First-principles data

With DFT (PBE), we obtain for ordered ZnS0.2Te0.8 (space group No. 160) a ΔEf of -0.49 eV atom⁻¹.
Calculations on N3NbTaTi (space group No. 190) with DFT (PBE) (remark: doubtful: it includes the strain energy of another functional's geometry) yield a ΔEf of -1.38 eV atom⁻¹.